At the HSE06 level, Pb3Te2Br2 (C2/m) shows a calculated band gap of 1.62 eV.
According to r2SCAN+rVV10, Al3PtIrMo3 (P3, No. 143) (P3 order with 58% unlike pairs) has a calculated band gap of 0.00 eV.
At the AM05 level, IrY4Se3 (Cmmm, No. 65) shows a calculated band gap of 0.00 eV.
At the r²SCAN level, ZnHg3Te4 (Fmm2, No. 42) shows a calculated band gap of 0.00 eV.
According to r²SCAN, Pt5Cr (Pm, No. 6) (on the lattice of CrAu5) has a calculated band gap of 0.00 eV.
According to B3PW91, ScYLa2O6 (P-6m2, No. 187) (-2% uniaxial strain along [0001]) has a calculated band gap of 3.41 eV.
At the LDA level, Co4YNaO8 (F-43m, No. 216) shows a calculated band gap of 0.76 eV.
At the HSE06 level, Sc2Cu2Al (Immm) shows a calculated band gap of 0.00 eV.
At the GW (G₀W₀@r2SCAN) level, ZnIn2GeO6 (R3) (-1.6% uniaxial strain along [0001]) shows a calculated band gap of 3.37 eV.
At the evGW0@r2SCAN level, Y2Zn3O6 (R3m, No. 160) shows a calculated band gap of 3.27 eV.
According to DD-RSH-CAM, Al2SeS (P2/m, No. 10) has a calculated band gap of 2.71 eV.
According to HSE06, PdMnFe2 (Fm-3m, No. 225) (at 20 GPa) has a calculated band gap of 0.00 eV.
According to LDA, Pb4SnSe3Te2 (R-3m) has a calculated band gap of 0.25 eV.
At the HISS level, InCr5V6 (Immm, No. 71) (on the lattice of V6Cr5Al) shows a calculated band gap of 0.00 eV.
According to r2SCAN+rVV10, Bi2CuNaO2S2 (P-4m2, No. 115) has a calculated band gap of 1.01 eV.
At the HSE12s level, TiCo3B2 (P6/mmm) (remark: doubtful: the cell isn't fully relaxed) shows a calculated band gap of 0.00 eV.
At the LDA+U level, AmO2 (Fm-3m, No. 225) (remark: doubtful) shows a calculated band gap of 0.00 eV.
At the HSE06+D3 level, C4Cl3CoO4Si (R3) (at 3 GPa) shows a calculated band gap of 5.30 eV.
According to vdW-DF2, Rb2GeBr2I2 (I4/mmm, No. 139) (+2% biaxial strain in the (001) plane) has a calculated band gap of 1.51 eV.
At the LDA level, Rh2UGe2 (I4/mmm, No. 139) (+1.6% uniaxial strain along [100]) shows a calculated band gap of 0.00 eV. When unstrained Rh2UGe2 (phase not stated) is measured, the band gap is 0 eV (a metal, no gap).
According to LDA, InNi3Mg4 (P4/mmm, No. 123) (on the lattice of Mg4Pd3In) has a calculated band gap of 0.00 eV.
At the PBEsol+DMFT level, CuLaO3 (Pm-3m, No. 221) (at 16 GPa) shows a calculated band gap of 0.00 eV.
At the AM05 level, Al7PSb6 (I-4m2, No. 119) shows a calculated band gap of 0.88 eV.
According to GGA-PBEsol, CeY3Rh4P4 (C2) has a calculated band gap of 0.00 eV.
According to LDA, Pt3YB2 (P6/mmm, No. 191) has a calculated band gap of 0.00 eV.
At the PBEsol+DMFT level, SnNbS4 (P2/m, No. 10) (on the lattice of NbPtS4) shows a calculated band gap of 0.00 eV.
According to HSEsol+SOC, SnIn2Pt4Ca (R-3m, No. 166) (on the lattice of CaAu4In2Sn) (remark: doubtful: it relaxed to a cell whose proportions differ from the given one's by over 8%) has a calculated band gap of 0.00 eV.
At the HSE06 level, Cd3BeTeSe3 (R3m, No. 160) shows a calculated band gap of 1.87 eV.
According to r²SCAN, Rh3Pt2Ni (P3m1) (remark: not the ground state) has a calculated band gap of 0.00 eV.
According to HSE06, AlNb2N (P63/mmc, No. 194) (+2.4% biaxial strain in the (10-10) plane, other dimensions held) has a calculated band gap of 0.00 eV.
According to HSE06, InCo2FeN (P4/mmm, No. 123) has a calculated band gap of 0.00 eV.
At the r²SCAN level, YGa2B2N5 (R3m, No. 160) shows a calculated band gap of 1.89 eV.